formula; system; functional; remark; stable charge with the Fermi level at the VBM of amorphous HfO2 [e]; stable charge with the Fermi level at the CBM of amorphous HfO2 [e]
O vacancy with added Cl near the amorphous HfO2/amorphous SiO2 interface; 0.3 Å into the a-HfO2 from interface 1; HISS; "one site in one model; shallow levels aren't counted"; 1; -1